First-principles data

Task: estimate the rev-vdW-DF2//r2SCAN+rVV10 result for the reaction O-H* + O-Hf(NEt2)3* → (O)2Hf(NEt2)2* + HNEt2 (later ligand exchange; following O-H* + Hf(NEt2)4 → O-Hf(NEt2)3* + HNEt2; the grafted Hf is bonded to one O of the surface) on amorphous SiO2 with 4.1 OH per nm² (1.45 nm² cell) (remark: not checked against measurements; may be largely strain; one patch of a glass that a learned potential made).
Answer: ΔE_rxn (separated products) 0.00 eV, E_rxn, adsorbed final state, no desorption -0.48 eV and E_des (product) 0.49 eV

Q: What does RPBE//rev-vdW-DF2 give for CCHCHC* + O* → CCHCC* + OH* on Rh(211) (remark: not checked against measurements)?
A: The ΔEr (each adsorbed species calculated separately) is 0.58 eV.

Task: estimate the HSE06 on r2SCAN geometries result for a Ga atom (bonded to 4 O; 2.27 Å from the defect) at an O vacancy (charge +2; the missing O was bonded to 3 Ga; nearest metals Ga at 2.3 Å, Ga at 2.3 Å, Ga at 2.6 Å, Ga at 2.8 Å and Ga at 3.5 Å) in amorphous Ga-Zn oxide (Ga:Zn = 5:1) (remark: such values missed their lab check; a learned potential made the glass).
Answer: NQCC C_Q for Ga-71 41.4 MHz

Q: What does r2SCAN+rVV10 give for bis(ethylcyclopentadienyl)ruthenium adsorbed on a full inhibitor layer of aniline (bound by aniline → C6H6N* + ½ H2; 2.0 per nm²) on clean (110) surface of tungsten (1.48 nm² cell)?
A: The nearest-neighbor distance from the molecule's H to surface W is 2.61 Å, the h(Ru) of the precursor above the uppermost heavy atom of the unperturbed layer is 2.9 Å and the sum of the Bader net atomic charges over the adsorbed molecule is -0.06 e.

Q: What does r2SCAN-D4//ωB97X-D3(BJ) give for the dissociation of gaseous Sb(NH2)2 into Sb(NH2) and NH2 (remark: not checked against measurements; a ground state's spin is unsure)?
A: The energy required to break the bond at T = 0 K is 2.49 eV.

Q: What does B3LYP-D4/C-PCM give for TS2 of the aqueous Si(OSiH3)2F-OSiH3 + H3PO4 + H3O⁺ reaction (Si–O cleavage, cluster model of SiO2) (3 further explicit waters, etchant at 1 mol/L, its parts already together, associative path; at this point: H transfer)?
A: The Si–O(leaving group) distance is 1.850 Å and the imaginary frequency magnitude is 210 cm⁻¹.

Q: What does DD-PBE0 give for N on O's site in amorphous Ga2O3 (at an O site originally bonded to Ga at 1.82 Å, Ga at 1.87 Å, Ga at 2.16 Å, Fermi level at the conduction band minimum, against ½N2 and ½O2) (remark: a learned potential made the glass; not checked against measurements, and a related check on crystals missed; a single hole may be bound too weakly; one site in one model)?
A: The formation energy of the defect in the 0 charge state is 4.64 eV.

Task: estimate the transition-state theory on rev-vdW-DF2//r2SCAN+rVV10 result for BCl3 adsorbed on amorphous HfO2 film surface with an areal OH density of 6.7/nm² (1.19 nm² cell, gas at 10 Pa) (remark: not checked against measurements; includes a surface proton's move; one patch of a glass that a learned potential made).
Answer: lg θeq for molecular adsorption at 250 °C, with no reactions considered 0.0

Task: estimate the PBEsol on r2SCAN+rVV10 geometries result for a freestanding rutile-type GeO2 (P42/mnm) nanosheet with (101) faces and a thickness of 6 cation layers (2×1 cell, with 5 H2O taken up on each face per 46 Å² cell) (remark: not checked against measurements; some molecules are loosely bound and turn easily; sensitive to the arrangement of H).
Answer: absolute vacuum-level difference between the two surfaces 0.00 eV

Task: estimate the DD-PBE0 on HSE06 geometries result for a pair made of indium at a substitutional site and aluminum at a substitutional site in diamond cubic elemental silicon (space group Fd-3m) (charge -1, spin 1/2, about C3v symmetry, nucleus: In with 3 Si at 2.52 Å and 1 Al at 2.71 Å, part of the defect, 2.71 Å from the atom with the most spin) (remark: the isotropic part lacks core polarization).
Answer: isotropic hyperfine coupling constant a_iso for ¹¹⁵In 30.2 MHz and anisotropic ¹¹⁵In hyperfine interaction constant b (A∥ = a + 2b) 133 MHz

Task: estimate the r2SCAN+rVV10 result for single Cr atom on suspended single-layer 1T-PtSe2 with one V_Se in the top face (at the transition state for passing through).
Answer: z − z_mid, with z_mid the mid-plane of the sheet -2.05 Å, QTAIM charge of Cr 0.95 e, Hirshfeld-partitioned spin magnetization on Cr 3.96 μ_B, net magnetic moment (spin) 4 μ_B, shortest Cr-Se distance 2.36 Å and shortest Cr-Pt distance 2.78 Å

Task: estimate the harmonic transition-state theory on r2SCAN+rVV10//rev-vdW-DF2 result for the elementary step cyclo[CH(O)CHCHCHCHCH]* + O* -> cyclo[CCHCH(O)CHCHCH]* + OH* on the Ru(10-15) surface (remark: the same calculation in rev-vdW-DF2 missed its lab check on barriers).
Answer: log₁₀(k1/s⁻¹), forward step, per site with θ = 1 for each adsorbed reactant, T = 200 °C 1.0, log₁₀(k1/s⁻¹), forward step, per site with θ = 1 for each adsorbed reactant, T = 300 °C 3.1, log₁₀(k1/s⁻¹), forward step, per site with θ = 1 for each adsorbed reactant, T = 400 °C 4.6 and log10 of the reverse rate coefficient in s⁻¹ per surface site at 300 °C, for unit coverages of the reacting species 5.7

Task: estimate the DFT-PBEsol result for wurtzite AlN with Mg on 8.33% of the cation sites and Si on 8.33% of the cation sites ((0001) film at -1% biaxial strain, one quasi-random Al40Mg4Si4N48 cell, single domain) (remark: the same calculation in r2SCAN+rVV10 missed its lab check).
Answer: d33,f along the film normal 3.81 pm/V

Q: What does RPBE + transition-state theory with a kT/h prefactor give for an undercoordinated Si atom with three O neighbours near the interface of 4H-SiC/SiO2 on the polar faces of the 4H-SiC (4.6 Å into the amorphous SiO2 from interface 1, the Si face, (0001), of 4H-SiC against SiO2, total charge 0, reaction: Si-H + HF → Si-F + H2) (remark: one path at one site in one model; not checked against measurements)?
A: The decadic logarithm of the forward rate constant in 1/s, corrected for zero-point energy, at 125 °C is -5.3, the decadic logarithm of the forward rate constant in 1/s, corrected for zero-point energy, at 400 °C is 2.4, the log10 of the reverse-reaction rate per second with zero-point vibrational energy correction, 125 °C is -19.1 and the log10 of the reverse-reaction rate per second with zero-point vibrational energy correction, 400 °C is -5.8.

Q: What does r2SCAN + Boltzmann transport with a constant mean free path give for La3Sn5 (space group Cmcm) (r2SCAN structure, axes b < a < c) (remark: this method missed its lab check)?
A: The low-field ordinary Hall constant at 295 K for a field applied along the a direction (positive if hole-like) is -5.56 ×10⁻¹⁰ m³/C, the ordinary low-field Hall coefficient RH for B ∥ b at 295 K (negative for electrons) is -9.56 ×10⁻¹⁰ m³/C, the low-field ordinary RH (295 K, H ∥ c) is -1.91 ×10⁻¹⁰ m³/C and the ordinary RH at 295 K (low-field limit, directional average, negative if electron-like) is -5.68 ×10⁻¹⁰ m³/C.

Q: What does ωB97M-V//ωB97X-D3(BJ) give for the dissociation of gaseous HfCl3(OCH2CF3) into HfCl3 and OCH2CF3 (remark: not checked against measurements)?
A: The energy required to break the bond at T = 0 K is 5.37 eV.

Task: estimate the hybrid DFT (HSE06) result for near-interface V_O, SiO2 on the polar faces of GaN (4.1 Å into the amorphous SiO2 from interface 2, the N face, (000-1), of GaN against SiO2, at a site bonded to 2 Si) (remark: one site in one model; this method missed its lab check).
Answer: (+2/0) charge transition level above the VBM of GaN 0.95 eV, conduction band minimum of GaN minus the (+2/0) charge transition level 2.26 eV, ε(+2/0) − E_VBM, a-SiO2 1.98 eV and Ec − E(+2/0), amorphous SiO2 5.49 eV

Q: What does transition-state theory on r2SCAN-D4//PBE0-D3(BJ) give for the gas-phase reaction La(OtBu)3 + NH3 → La(NH2)(OtBu)2 + tBuOH (remark: not checked against measurements; the saddle lies below the separated products; the reactants first form a complex; the barrier from the reactants' complex may be much higher)?
A: The log10 of the reaction frequency per molecule (s⁻¹) in 100 Pa of co-reactant at 200 °C is -0.7, the log10 of the reaction frequency per molecule (s⁻¹) in 100 Pa of co-reactant at 300 °C is 1.2 and the log10 of the reaction frequency per molecule (s⁻¹) in 100 Pa of co-reactant at 400 °C is 2.5.

Task: estimate the HSE06 (relaxed in HSE06) result for V_O in amorphous Ga-Zn-O (Ga:Zn = 1:1 at. ratio) (162-atom sample no. 5, Fermi level at the conduction band minimum, against ½O2) (remark: a learned potential made the glass; not checked against measurements; corrected for the glass's own relaxation).
Answer: lowest defect formation energy over all sites, charge state +2 3.38 eV and lowest defect formation energy over all sites, charge state 0 2.94 eV

Q: What does DFT (r2SCAN) give for an O atom (bonded to 2 In and 1 Ga; 3.04 Å from the defect) at interstitial H (charge +1; as a hydroxyl; nearest metals Ga at 2.5 Å, Zn at 2.6 Å, In at 2.8 Å, In at 2.8 Å and In at 3.0 Å) in amorphous multicomponent oxide with In, Ga and Zn cations in a mole ratio of 2:2:1 (remark: such values missed their lab check; a learned potential made the glass)?
A: The ¹⁷O C_Q is 5.62 MHz and the quadrupole asymmetry parameter η is 0.67.

Q: What does LAK on r2SCAN geometries give for an In atom (bonded to 6 O; 3.81 Å from the defect) at an O vacancy (charge 0; the missing O was bonded to 3 In; nearest metals In at 1.9 Å, In at 1.9 Å, In at 2.0 Å, Ga at 3.5 Å and In at 3.8 Å) in amorphous In-Ga-Zn oxide (In:Ga:Zn = 3:1:1) (remark: such values missed their lab check, which had only other elements; a learned potential made the glass)?
A: The C_Q(¹¹⁵In) is -138 MHz.

Task: estimate the harmonic transition-state theory on optB88-vdW//rev-vdW-DF2 result for the reaction cyclo[C(CH2CH3)CH2CH2CHCH]* → EtCpH* + H* on Ir(111) (EtCpH: 1-ethylcyclopentadiene) (remark: the same calculation in rev-vdW-DF2 missed its lab check on barriers).
Answer: log10 of the forward rate constant in s⁻¹ at 200 °C 9.3, log10 of the forward rate constant in s⁻¹ at 300 °C 9.9, log10 of the forward rate constant in s⁻¹ at 400 °C 10.3 and log10 of the reverse rate coefficient in s⁻¹ per surface site at 300 °C, for unit coverages of the reacting species 5.3

Task: estimate the DFT (r2SCAN) result for interstitial silicon in A-type lanthanum sesquioxide (in the lowest form on its migration path) (remark: a rival form or path lies close; not checked against measurements).
Answer: lowest eigenvalue of the elastic dipole tensor in charge state 0 (positive for lattice expansion) 16.0 eV, second-largest principal component of the elastic dipole tensor for charge state 0 (positive if the defect expands the lattice) 19.8 eV and maximum eigenvalue of the elastic dipole tensor Pij for q = 0 (positive = expansive) 27.1 eV

Q: What does transition-state theory on ωB97M-V//PBE0-D3(BJ) give for the gas-phase reaction WHF5 → WF4 + HF (remark: not checked against measurements)?
A: The lg(k∞/s⁻¹) at T = 200 °C is -1.6, the lg(k∞/s⁻¹) at T = 300 °C is 1.1 and the lg(k∞/s⁻¹) at T = 400 °C is 3.0.

Task: estimate the LC-ωPBE-D3(BJ)/SMD//B3LYP-D4 with no outer waters result for [Ge(OH)6]²⁻(aq) + C6H8O7(aq) ⇌ [Ge(C6H4O7)(OH)2(H2O)]²⁻(aq) + 3 H2O (ligand, in any protonation state: citrate) (remark: not checked against measurements, and ωB97M-V/SMD's mean absolute error on binding constants is 8.1 log units).
Answer: log10 equilibrium constant (25 °C) 28.7

Q: What does HSE06 on r2SCAN+rVV10 geometries give for polar orthorhombic (Pca21) Hf0.5Zr0.5O2 with Ca on 3.12% of the cation sites and compensating vacancies on 1.56% of the O sites ((001) film at +2% biaxial strain, one quasi-random Zr16Hf15CaO63 cell, uniform polarization reversal with the polar and spacer layers swapping roles)?
A: The calculated Eg (at the transition state) is 5.16 eV.

Q: What does scalar-relativistic LDA give for the C–Bi pair (neutral atoms, isolated) (lowest electronic state found, head-on collision, by centre-of-mass energy) (remark: not checked against measurements; lacks spin-orbit coupling, which matters here)?
A: The internuclear separation at closest approach for E = 1 eV is 1.503 Å, the internuclear separation at closest approach for E = 3 eV is 1.452 Å, the internuclear separation at closest approach for E = 10 eV is 1.333 Å, the internuclear separation at closest approach for E = 30 eV is 1.155 Å and the internuclear separation at closest approach for E = 100 eV is 0.907 Å.

Q: What does TASK on r2SCAN+rVV10 geometries give for a short-circuited Pt(001)/PbTiO3(001)/Pt(001) capacitor with a tetragonal P4mm film (17 cation planes thick, ending in TiO2, fcc Pt strained to fit the film, abrupt single-domain model, with Zr in place of all the outermost cations at its top interface, polarized toward the top interface) (remark: not checked against measurements; a band edge is near the Fermi level in r2SCAN+rVV10, so carriers may spill into the film)?
A: The electron barrier shift ΔΦe at the upper interface (nonstoichiometric minus stoichiometric) is 1.59 eV.

Task: estimate the scalar-relativistic r2SCAN result for the Sb–Ir pair (neutral atoms, isolated) (lowest electronic state found, spin-unrestricted).
Answer: expectation value of the total spin-squared operator S² at r = 0.9 Å 2.01, expectation value of the total spin-squared operator S² at r = 1 Å 2.01, expectation value of the total spin-squared operator S² at r = 1.1 Å 2.01, expectation value of the total spin-squared operator S² at r = 1.2 Å 2.02, expectation value of the total spin-squared operator S² at r = 1.3 Å 2.01 and expectation value of the total spin-squared operator S² at r = 1.4 Å 0.00

Task: estimate the B2GP-PLYP-D3(BJ)//ωB97X-D3(BJ) result for gaseous Ge(SH)3 (name: tris(sulfanyl)germanium) (remark: not checked against measurements).
Answer: first vertical ionization energy 7.93 eV, IE_ad 6.96 eV, EA_v 1.98 eV, adiabatic EA 2.79 eV and anion vertical detachment energy 3.51 eV

Task: estimate the r2SCAN+rVV10 result for BuOH adsorbed on diamond(100)-(2×1), with one H on each dimer atom (coverage 0.99 per nm², intact).
Answer: shortest nonbonded distance from O of the adsorbed species to H of the substrate surface 2.54 Å

Task: estimate the ωB97M-V//ωB97X-D3(BJ) result for gaseous ReO2Cl2 (name: dichlorodioxorhenium) (remark: not checked against measurements).
Answer: IE_ad 9.03 eV, EA_v 2.65 eV, adiabatic EA 3.03 eV and anion vertical detachment energy 3.39 eV